First-principles data

An ordered monolayer of the silanetriol C7H10O3Si (O-H* + R-Si(OH)3 → O-Si(OH)2R* + H2O, R = benzyl) on α-cristobalite SiO2(101) slab with a single-silanol surface coverage of 4.9 per nm² (surface density 4.9 molecules per nm², 2 in each cell) was studied in BEEF-vdW on rev-vdW-DF2 geometries (remark: this kind of calculation missed its lab check; such changes were mostly too negative; the silanes aren't cross-linked), where its change in work function on coating (the step in the vacuum level, with no band bending) equals -0.02 eV. Within HSE06 on r²SCAN geometries, an In atom (bonded to 5 O; 3.63 Å from the defect) at interstitial H (charge +1; as a hydroxyl; nearest metals Zn at 2.5 Å, Ga at 2.5 Å, Zn at 2.5 Å, Ga at 2.7 Å and Zn at 3.0 Å) in InGaZnO4 (amorphous, low density, 5.53 g/cm³) (remark: such values missed their lab check, which had only other elements; a learned potential made the glass) is found to have a quadrupole coupling C_Q of ¹¹⁵In of 551 MHz.